Calculated properties

Formula	System	Method	Remark	Result
sapphire (Al2O3)	complex of a Si dopant on an Al site and a Ga dopant on an Al site (Si_{Al}–Ga_{Al}), charge +1, atom: O with 1 Si at 1.75 Å, 2 Al at 1.90 to 2.00 Å and 1 Ga at 2.18 Å, 1.8 Å from the defect	r2SCAN ΔSCF	such values missed their lab check	O 1s BE shift vs. pristine crystal 0.68 eV; O 1s initial-state CLS vs. defect-free bulk 0.88 eV; final-state contribution to the O 1s core-level shift relative to the perfect crystal -0.20 eV
a-InGaO (In:Ga = 1:1)	O atom (neighbours Ga at 1.84 Å (which has 4 O), Ga at 2.08 Å (5 O), Ga at 2.18 Å (5 O), In at 2.23 Å (6 O)), defect-free, melt-quenched sample 8	LAK ΔSCF on r2SCAN geometries	not checked against measurements; a learned potential made the glass	O 1s core-level shift (CLS) from the mean O binding energy in the pristine film -0.21 eV
dehydrated a-SiO2 (strained, exposed Si sites, 1.4 free OH nm⁻²)	O atom (bonded to C; one of 2 alike) of intact adsorbed CoCp(CO)2, adsorbate coverage of 0.69 per nm²	PBEsol ΔSCF on r2SCAN+rVV10 geometries	not checked against measurements; one small patch, and a learned potential made the glass; the surface is metastable, as it has a lower form; at best metastable, as a reacted form is lower	core-level O 1s binding-energy shift (relative to O bonded to C in gaseous CoCp(CO)2) 0.97 eV
amorphous SiO2 on amorphous InGaZnO4 (model 2)	O atom (bonded to 2 Si at 1.64 to 1.65 Å with an angle of 113°; 3.2 Å from the defect's centre; 5.2 Å into the amorphous SiO2 from the interface) at an O vacancy with added H (charge +1; 5.7 Å into the amorphous SiO2 from the interface) in a stack	PBEsol ΔSCF on HSE06 geometries	atoms' shifts narrowly missed their lab check; one small model of the interface; includes this model's interface dipole	ΔE_B(O 1s) referenced to the average line position inside the a-InGaZnO4 layer without the defect 2.41 eV; initial-state contribution to the O 1s core-level shift relative to the mean line position inside defect-free amorphous InGaZnO4 0.70 eV; final-state term in ΔE_B(O 1s), taking the interior mean of the defect-free amorphous InGaZnO4 as zero 1.71 eV
hydroxylated monoclinic HfO2(-111), with 2.3 terminal OH, 2.3 bridging OH and 2.3 H2O per nm²	O atom (bonded to Ru; one of 2 alike) of intact adsorbed RuO4, coverage 0.76 per nm²	r2SCAN ΔSCF on r2SCAN+rVV10 geometries	not checked against measurements; a bond of the surface opens; less sure, as electrons probably drifted into a level that the hole pulls down	O 1s BE shift (reference: O attached to Ru in RuO4 vapor) -3.31 eV; final-state term of ΔBE(O 1s) vs. gas-phase RuO4 (reference O bonded to Ru) -2.47 eV
Ru(0001), with a full layer of H in fcc hollows	O atom (in C8H21HfO4; bonded to C and Hf; O-C 1.41 Å, O-Hf 1.94 Å; one of 2 alike) of reacted Hf(OEt)4 (turned into C8H21HfO4 (with H from the slab, on Ru)), coverage 0.63 per nm²	PBEsol ΔSCF on r2SCAN+rVV10 geometries	not checked against measurements; other products may be lower	core-level O 1s binding-energy shift (relative to O bonded to C and Hf in gaseous Hf(OEt)4, a mean over 4 such atoms, after adding the adsorbate-free surface's work function) -0.90 eV
amorphous Ga-Zn oxide (Ga:Zn = 2:1)	O atom (neighbours Ga at 1.84 Å (which has 4 O), Ga at 1.88 Å (3 O), Zn at 1.94 Å (4 O); 2.94 Å from the defect) at an O vacancy (charge 0; the missing O was bonded to 3 Ga; nearest metals Ga at 1.4 Å, Ga at 1.9 Å, Ga at 2.7 Å, Zn at 3.2 Å and Ga at 3.5 Å)	HSE06 ΔSCF on r2SCAN geometries	not checked against measurements; a learned potential made the glass	O 1s core-level shift (CLS) from the mean O binding energy in the pristine film -0.80 eV
a-InGaZnO (In:Ga:Zn = 2:3:1)	O atom (neighbours In at 2.08 Å (which has 4 O), In at 2.10 Å (6 O), In at 2.15 Å (5 O); 2.6 Å from the defect) at an O vacancy holding two H (charge 0; as two H on metals; the missing O was bonded to 2 In and 2 Ga; nearest metals Ga at 2.2 Å, In at 2.3 Å, In at 2.4 Å, Ga at 2.5 Å and In at 3.4 Å)	r2SCAN ΔSCF	not checked against measurements; a learned potential made the glass	O 1s core-level shift (CLS) from the mean O binding energy in the pristine film -1.12 eV
amorphous form of In2O3	O atom (of a hydroxyl; neighbours In at 2.16 Å (which has 6 O), In at 2.19 Å (5 O), In at 2.63 Å (6 O); H at 0.978 Å; 0.98 Å from the defect) at two interstitial H from a split H2 (charge 0; as one H on metal and a hydroxyl; the metals nearest to either H are In at 1.9 Å, In at 2.1 Å, In at 2.6 Å, In at 2.6 Å and In at 3.1 Å)	LAK ΔSCF on r2SCAN geometries	a learned potential made the glass; includes a lasting rearrangement of the glass	O 1s core-level shift (CLS) from the mean O binding energy in the pristine film 1.48 eV
hydroxylated w-ZnO(10-10), 3.0 OH_t + 3.0 OH_b + 3.0 H2O per nm²	O atom (in C2H3O2; bonded to C, and to Zn of the surface) of reacted acetic acid (split into C2H3O2 (on Zn) and H (on O)), adsorbate coverage of 0.75 per nm²	HSE06 ΔSCF on r2SCAN+rVV10 geometries	not checked against measurements; other products may be lower	O 1s BE shift (reference: O attached to C in AcOH vapor) -1.89 eV
Si(001)–Al2O3 interface	O atom (bonded to 3 Al at 1.87 to 1.90 Å; 5.0 Å from the defect's centre; 4.5 Å into the amorphous Al2O3 from the other interface) at an O vacancy (charge +2; 6.7 Å into the amorphous Al2O3 from the interface) in a stack	PBEsol ΔSCF on HSE06 geometries	atoms' shifts narrowly missed their lab check; one small model of the interface; includes a wider rearrangement of the stack; atoms move off their sites; a final state kept from drawing electrons into an empty level	change in the same atom's O 1s binding energy on introducing the defect 2.27 eV; initial-state O 1s binding energy shift relative to the same atom in the defect-free structure 2.51 eV; final-state relaxation contribution to the O 1s BE shift vs. the same atom with no defect -0.24 eV
a-GaZnO (Ga:Zn = 5:1)	O atom (neighbours Ga at 1.81 Å (which has 4 O), Zn at 1.96 Å (4 O), Zn at 2.13 Å (6 O)), defect-free, melt-quenched sample 5	r2SCAN ΔSCF	not checked against measurements; a learned potential made the glass	O 1s core-level shift (CLS) from the mean O binding energy in the pristine film -0.62 eV
monoclinic HfO2(001) film on an amorphous SiO2 substrate	O atom (bonded to 4 Hf at 2.18 to 2.23 Å; 3.1 Å from the defect's centre; 2.6 Å into the monoclinic HfO2 from the interface) at an O vacancy (charge 0; 0.8 Å into the monoclinic HfO2 from the interface) in a stack	PBEsol ΔSCF on HSE06 geometries	atoms' shifts narrowly missed their lab check; one small model of the interface	change in the same atom's O 1s binding energy on introducing the defect 0.03 eV; initial-state O 1s binding energy shift relative to the same atom in the defect-free structure 0.05 eV; final-state relaxation contribution to the O 1s BE shift vs. the same atom with no defect -0.02 eV
amorphous Ga2O3	O atom (neighbours Ga at 1.75 Å (which has 4 O), Ga at 1.82 Å (3 O); 2.9 Å from the defect) at an O vacancy holding one H (charge -1; as H on metal; the missing O was bonded to 3 Ga; nearest metals Ga at 1.9 Å, Ga at 1.9 Å, Ga at 2.0 Å, Ga at 2.6 Å and Ga at 3.2 Å)	LAK ΔSCF on r2SCAN geometries	not checked against measurements; a learned potential made the glass; metals trap two of the electrons; without the cell's charged background, about 0.2 eV higher per unit of positive charge	O 1s core-level shift (CLS) from the mean O binding energy in the pristine film -0.84 eV
sinoite (Si2N2O)	complex of a P dopant on a Si site and an Al dopant on a Si site (P_{Si}–Al_{Si}), charge 0, atom: O with 1 P at 1.52 Å and 1 Al at 1.77 Å, 1.5 Å from the defect	r2SCAN ΔSCF	such values missed their lab check	O 1s BE shift vs. pristine crystal 0.37 eV; O 1s initial-state CLS vs. defect-free bulk 0.38 eV; final-state contribution to the O 1s core-level shift relative to the perfect crystal -0.01 eV
a-InGaO (In:Ga = 3:1)	O atom (neighbours In at 2.03 Å (which has 6 O), In at 2.09 Å (5 O), In at 2.16 Å (6 O)), defect-free, melt-quenched sample 7	HSE06 ΔSCF on r2SCAN geometries	not checked against measurements; a learned potential made the glass	O 1s core-level shift (CLS) from the mean O binding energy in the pristine film -0.07 eV